DFT results

We ran r2SCAN meta-GGA on an O atom (bonded to 1 In and 3 Zn; 2.42 Å from the defect) at interstitial H (charge -1; as H on metal; nearest metals In at 1.9 Å, In at 2.0 Å, Zn at 2.2 Å, Ga at 3.2 Å and Zn at 3.3 Å) in amorphous InGaZnO4 of low density (5.53 g/cm³) (remark: not checked against measurements; a learned potential made the glass; usually not the lowest form at this charge; without the cell's charged background, about 0.2 eV higher per unit of positive charge; with the core hole its sign may differ) and found that its ΔEB(O 1s, initial state) with respect to the pristine-film O average is 0.42 eV and its initial-state O 1s core-level shift (CLS) from the same atom's binding energy in the pristine structure is -0.35 eV.